Simulation summary

| Compound | Space group | System | Theory | Remark | Result |
|---|---|---|---|---|---|
| Ba4Mg2In2Si3Ge | Fmm2 | ε_[001] = -1%, uniaxial | PBEsol | - | longest distance from Ba to its first shell of neighbours 3.660 Å; mean transverse strain 0.245 % |
| Ag2GeTe3 | Cc | - | MACE-MPA-0 (machine-learned potential) | - | bulk modulus 33 GPa |
| ordered As2Se1.5S1.5 | - | free-standing 2D crystal, +2% uniaxial strain along the shortest lattice vector | PBEsol | - | hole mass (harmonic mean over directions) 0.570 m_e; energy relative to the unstrained cell 0.451 meV/atom; uniaxial stress, positive in tension 0.172 N/m |
| Ru2CoIrSi8 | R3m | - | SevenNet-l3i5 (machine-learned potential) | without LO-TO splitting | top optical phonon 431 cm⁻¹ |